Within r2SCAN, tetragonal CaCuSeF (space group #129) is found to have a mean Bader atomic volume of calcium of 12.3 Å³, a mean Bader atomic volume of copper of 13.2 Å³, a mean Bader atomic volume of selenium of 26.8 Å³ and a mean Bader atomic volume of fluorine of 12.9 Å³.
KGaTi2O6 (space group C2/c) was studied in r2SCAN, where its mean Bader atomic volume of potassium equals 19.4 Å³, its mean Bader atomic volume of gallium equals 9.2 Å³, its mean Bader atomic volume of titanium equals 7.9 Å³ and its mean Bader atomic volume of oxygen equals 17.3 Å³.